First-principles data

uncovered W(110) substrate, one impact of a neutral 25 eV Xe atom, incidence along the surface normal, lateral distance 0.87 Å to an W atom at the top and 0.84 Å to an W atom 2.1 Å below the top, slab temperature 0 K by r2SCAN molecular dynamics (remark: one trajectory, not a mean) => maximum depth d_max of Xe below the topmost host atom (negative above it) -1.29 angstrom, minimum over time of the distance from the projectile to the nearest W atom 1.88 angstrom, max. recoil energy (target W atoms) 11.92 eV